First-principles data

When the band of the Mo-O stretch of O bonded to Mo and Zr (one mode per cell) at the reacting site after the step O-H* + MoO2Cl2 → O-MoO2Cl* + HCl on hydroxylated m-ZrO2(001) (7.5 μ-OH per nm²) (cell area 1.1 nm²) is calculated with DFT-PBEsol (remark: such values missed their lab check in r2SCAN+rVV10; the product may have lower forms), the harmonic frequency is 858 cm^-1.
When the band of the O-H stretch of OH bonded to Si (one mode per cell) at the reacting site after the step Ta-O-H* + HfCl4 → Ta-O-HfCl3* + HCl (earlier: TaCl5 binds at O-H and loses Cl as HCl, then H2O replaces the grafted group's Cl with OH, releasing HCl (four times)) on OH-terminated α-cristobalite SiO2(101) with 4.9 single Si-OH groups per nm² (cell area 1.6 nm²) is calculated with r²SCAN+rVV10 (remark: such values missed their lab check in r2SCAN+rVV10; the product may have lower forms), the harmonic frequency is 3797 cm^-1, the fundamental frequency in the Morse oscillator model is 3607 cm^-1 and the harmonic frequency with H replaced by D is 2766 cm^-1.
When the band of the Hf-O stretch of O bonded to two Hf (mixed with the antisymmetric Hf-O stretch of O bonded to three Hf; skeletal bend at Hf bonded to Cl and four O; one mode per cell) at the reacting site after the step O-H* + (O)2HfCl2* → (O)3HfCl* + HCl (earlier: HfCl4 binds at O-H and loses Cl as HCl, then the grafted group loses Cl as HCl to another O-H; one surface proton had also moved) on hydroxylated m-HfO2(001) (7.6 μ-OH per nm²) (cell area 1.1 nm²) is calculated with DFT-PBEsol (remark: such values missed their lab check in r2SCAN+rVV10; the product may have lower forms; less sure, as it couples to atoms that were held), the harmonic frequency is 555 cm^-1.
When the band of the antisymmetric Si-O stretch of O bonded to Ga and Si (mixed with the Ga-O stretch of O bonded to Ga and Si; one mode per cell) at the reacting site after the step O-H* + O-SiH2(NHtBu)* → (O)2SiH2* + tBuNH2 (earlier: SiH2(NHtBu)2 binds at O-H and loses NHtBu as tBuNH2) on amorphous InGaZnO4 surface model (OH coverage = 6.9 nm⁻²) (cell area 1.2 nm²) is calculated with DFT-PBEsol (remark: such values missed their lab check in r2SCAN+rVV10; one small patch, and a learned potential made the glass; the product may have lower forms), the harmonic frequency is 948 cm^-1.
We ran HSE06 at r²SCAN's lattice on a nearest-neighbor Si_Ga–Va_Ga pair in gallium monoarsenide (charge -2, Cs symmetry, local vibrational mode: the 2nd highest of 3) and found that its vibrational wavenumber in the harmonic approximation using a cell with 64 sites and a single k point is 364 cm^-1.
We ran r²SCAN+rVV10 on the band of the bend of OH bonded to two La (mixed with the bend of OH bonded to three La; the 2nd highest in wavenumber of 3 such; one mode per cell) at the reacting site before the step O-H* + MoO2Cl2 → O-MoO2Cl* + HCl on hydroxylated hexagonal La2O3(0001) at a coverage of 10.0 OH per nm² (cell area 1.2 nm²) (remark: such values missed their lab check in r2SCAN+rVV10; one of several forms of this termination) and found that its harmonic frequency is 628 cm^-1 and its harmonic frequency with H replaced by D is 467 cm^-1.
We ran rev-vdW-DF2 on the band of the S-H stretch of weakly hydrogen-bonded SH bonded to Ge (the higher in wavenumber of 2 such; one mode per cell) at the reacting site after the step S-H* + Hf(NMe2)4 → S-Hf(NMe2)3* + HNMe2 on SH/H-terminated Ge(100)-(2×1) (one of each per dimer, all SH on the same side of the dimer row) (cell area 1.3 nm²) (remark: the product may have lower forms) and found that its harmonic frequency is 2501 cm^-1.
When Cl on O's site next to interstitial H in Cu2O (Pn-3m) (charge -2, C1 symmetry, local vibrational mode: the 2nd highest of 3, mainly a stretch of Cu-H) is calculated with PBEsol at r²SCAN's lattice (remark: the structure may be metastable in r2SCAN), the harmonic vibrational frequency is 1129 cm^-1.
We ran rev-vdW-DF2 on the band of the rock of CH3 bonded to three Mo (the higher in wavenumber of 2 such; one mode per cell) at the reacting site before the step Me* → CH2* + H* (earlier: Me is adsorbed alone) on pristine Mo(110) (cell area 1.1 nm²) (remark: such values missed their lab check in r2SCAN+rVV10) and found that its harmonic frequency is 576 cm^-1.
We ran rev-vdW-DF2 on the band of the C-H stretch of CH3 bonded to N (the 3rd highest in wavenumber of 3 such; one mode per cell) at the reacting site before the step NMe2* + H* → HNMe2 (earlier: HNMe2 dissociates at a bond to H) on pristine Ir(111) (cell area 1.0 nm²) (remark: such values missed their lab check in r2SCAN+rVV10) and found that its harmonic frequency is 2763 cm^-1.
When the band of the symmetric Mo-O stretch of O bonded to Mo and two Ti (mixed with the Mo-O stretch of O bonded to Mo and Ti; one mode per cell) at the reacting site after the step MoO2Cl2 → MoO2Cl* + Cl* on rutile-phase TiO2(110), clean (cell area 1.1 nm²) is calculated with rev-vdW-DF2 (remark: such values missed their lab check in r2SCAN+rVV10; the product may have lower forms; less sure, as it couples to atoms that were held), the harmonic frequency is 642 cm^-1.
We ran PBEsol at r²SCAN's lattice on Ga on Zn's site next to Na on Zn's site in wurtzite ZnO (P63mc) (charge 0, C1 symmetry, local vibrational mode: the highest of 3 found about its light atoms, mostly of atoms other than the defect's Na) (remark: its lab check passed, but had no case like this; the defect has a further local mode, which wasn't calculated) and found that its harmonic vibrational frequency is 646 cm^-1.
When the band of the symmetric C-H stretch of CH3 bonded to three Ru (one mode per cell) at the reacting site after the step InMe3 → InMe2* + Me* on bare Ru(0001) (1.0 nm² cell) is calculated with DFT-PBEsol (remark: such values missed their lab check in r2SCAN+rVV10; the product may have lower forms), the harmonic frequency is 2645 cm^-1.
We ran r²SCAN+rVV10 on the band of the Hf-Cl stretch of Cl bonded to Hf (one mode per cell) at the reacting site after the step HfCl4 → HfCl3* + Cl* on pristine W(110) (cell area 1.1 nm²) (remark: such values missed their lab check in r2SCAN+rVV10; the product may have lower forms) and found that its harmonic frequency is 366 cm^-1.
When a nearest-neighbor N_S–Ta_Mo pair in molybdenite (moly disulfide) (P6_3/mmc) (2H polytype, at the measured lattice, charge -1, Cs symmetry, local vibrational mode: the 2nd highest of 3) is calculated with DFT-HSE06, the harmonic vibrational frequency is 598 cm^-1.
When the band of the rock of CH3 bonded to C (mixed with the C-C stretch of CH3 bonded to C; 2 modes per cell) at the reacting site after the step O-H* + Ru(EtCp)2 → O-Ru(EtCp)* + EtCpH on hydroxylated α-Al2O3(0001) surface with 15.3 bridging OH groups per nm² (cell area 1.4 nm²) is calculated with r²SCAN+rVV10 (remark: such values missed their lab check in r2SCAN+rVV10; the product may have lower forms), the intensity-weighted mean harmonic frequency is 1083 cm^-1 and the harmonic frequency with H replaced by D is 889 cm^-1.
We ran DFT-PBEsol on the band of the rock of GeH2 bonded to two Ge (mixed with the wag of H bonded to Ge and Si; one mode per cell) at the reacting site after the step Ge2H6(g) → Ge2H5* + H* (at the two atoms of one dimer (bare Ge and bare Ge)) on bare Si(001)-2×1 (cell area 2.4 nm²) (remark: the product may have lower forms) and found that its harmonic frequency is 320 cm^-1.
We ran r²SCAN+rVV10 on the band of the Mo-Cl stretch of Cl bonded to Mo (mixed with the Al-Cl stretch of Cl bonded to Al and Mo; one mode per cell) at the reacting site after the step MoO2Cl2 → MoO2Cl* + Cl* on pristine Al(111) (cell area 1.1 nm²) (remark: such values missed their lab check in r2SCAN+rVV10; the product may have lower forms) and found that its harmonic frequency is 382 cm^-1.
We ran DFT-PBEsol on the band of the symmetric N-H stretch of weakly hydrogen-bonded NH2 bonded to Hf and Si (2 modes per cell) at the reacting site after the step N-H* + N-HfCl3* → (N)2HfCl2* + HCl (earlier: HfCl4 binds at N-H and loses Cl as HCl) on β-Si3N4(0001) covered with NH2 (6.0 nm⁻²) and NH (6.0 nm⁻²) (cell area 1.5 nm²) (remark: such values missed their lab check in r2SCAN+rVV10; another conformer than in r2SCAN+rVV10; the product may have lower forms) and found that its intensity-weighted mean harmonic frequency is 3216 cm^-1.
When the band of the antisymmetric Al-N stretch of NH bonded to three Al (2 modes per cell) at the reacting site before the step O-H* + MoO2Cl2 → O-MoO2Cl* + HCl on AlN(10-10) with OH and H coadsorbed one per site on all first-layer Al and N atoms respectively (cell area 0.9 nm²) is calculated with DFT-PBEsol (remark: less sure, as it couples to atoms that were held), the intensity-weighted mean harmonic frequency is 644 cm^-1.
When a nearest-neighbor Ge_C–C_i pair in carbon (Fd-3m) (charge -2, Cs symmetry, local vibrational mode: the highest of 5 found about its light atoms, mainly a stretch of C-C) is calculated with DFT-r2SCAN (remark: the defect has a further local mode, which wasn't calculated), the harmonic vibrational frequency is 1865 cm^-1, the ω_harm (¹²C → ¹³C at the defect's C) is 1824 cm^-1 and the ω_harm (¹²C → ¹³C at one C 1.33 Å from defect C) is 1841 cm^-1.
We ran PBEsol at r²SCAN's lattice on a nearest-neighbor S_C–Si_C pair in 4H-carborundum (4H polytype, charge 0, C1 symmetry, local vibrational mode: the 2nd highest of 3, in a phonon gap) (remark: its lab check passed, but had no case like this) and found that its harmonic vibrational frequency is 656 cm^-1.
We ran HSE06 at r²SCAN's lattice on a nearest-neighbor Zr_Y–O_i pair in cubic yttrium sesquioxide (Ia-3) (charge -1, C1 symmetry, local vibrational mode: the 2nd highest of 3) (remark: its lab check passed, but had no case like this; may lie within the host's longitudinal optical band) and found that its harmonic vibrational frequency is 635 cm^-1.
We ran r²SCAN+rVV10 on the band of the rock of CH3 bonded to C (mixed with the C-C stretch of CH3 bonded to C; the 2nd highest in wavenumber of 3 such; one mode per cell) at the reacting site before the step Et* + H* → C2H6 (earlier: C2H6 dissociates at a bond to H) on pristine Rh(111) (cell area 1.0 nm²) (remark: such values missed their lab check in r2SCAN+rVV10) and found that its harmonic frequency is 972 cm^-1 and its harmonic frequency with H replaced by D is 741 cm^-1.
We ran DFT-PBEsol on the band of the C-H stretch of CH bonded to two C (2 modes per cell) at the reacting site after the step aniline → NHPh* + H* (aniline dissociates at a bond to H) on pristine Co(0001) (cell area 0.8 nm²) (remark: such values missed their lab check in r2SCAN+rVV10; the product may have lower forms) and found that its intensity-weighted mean harmonic frequency is 2941 cm^-1.
When a nearest-neighbor As_N–B_Ga pair in gallium mononitride (charge +1, Cs symmetry, local vibrational mode: the 3rd highest of 7, mostly of atoms other than the defect's B, in a phonon gap) is calculated with PBEsol at r²SCAN's lattice (remark: its lab check passed, but had no case like this), the harmonic vibrational frequency is 497 cm^-1.
When a nearest-neighbor Si_Hf–Va_Hf pair in zircon-type hafnium(IV) silicate (charge -4, C2 symmetry, local vibrational mode: the 2nd highest of 3 found about its light atoms, in a phonon gap) is calculated with RPBE at r²SCAN's lattice (remark: its lab check passed, but had no case like this), the harmonic vibrational frequency is 750 cm^-1.